Computed values

compound	space group	theory	result
YScHf2P4	No. 10	r²SCAN	interband ε2 (3 eV) 11; interband ε2 (5 eV) 9.7
Sc2ZrPt9	No. 123	r²SCAN	interband ε2 (3 eV) 31; interband ε2 (5 eV) 9.1
CaAu8	No. 139	r²SCAN	interband ε2 (3 eV) 6.7; interband ε2 (5 eV) 5.5
Ba2PdAu6Si	No. 166	r²SCAN	interband ε2 (3 eV) 8.4; interband ε2 (5 eV) 5.5
CuAg2	No. 139	r²SCAN	interband ε2 (3 eV) 2.8; interband ε2 (5 eV) 4.1
La2Ni3IrSi4	No. 99	r²SCAN	interband ε2 (0.5 eV) 85; interband ε2 (0.75 eV) 53; interband ε2 (1 eV) 34; interband ε2 (1.25 eV) 21; interband ε2 (1.5 eV) 14; interband ε2 (2 eV) 13
BaMg5Ag2	No. 71	r²SCAN	interband ε2 (3 eV) 5.4; interband ε2 (5 eV) 1.6
Ca2Au3Bi	No. 25	r²SCAN	interband ε2 (3 eV) 12; interband ε2 (5 eV) 5.5
NiCu3	P4/mmm	r²SCAN	interband ε2 (3 eV) 9.4; interband ε2 (5 eV) 5.1
Sr4Ag3Au	No. 25	r²SCAN	interband ε2 (3 eV) 4.2; interband ε2 (5 eV) 3.0
ordered Ga0.5Al0.5Bi	No. 122	r²SCAN+rVV10	interband ε2 (0.5 eV) 4.0; interband ε2 (0.75 eV) 4.5; interband ε2 (1 eV) 5.8; interband ε2 (1.25 eV) 12; interband ε2 (1.5 eV) 24; interband ε2 (2 eV) 15
V4CoRh4	I4/mmm	r²SCAN	interband ε2 (0.5 eV) 111; interband ε2 (0.75 eV) 68; interband ε2 (1 eV) 54; interband ε2 (1.25 eV) 48; interband ε2 (1.5 eV) 50; interband ε2 (2 eV) 45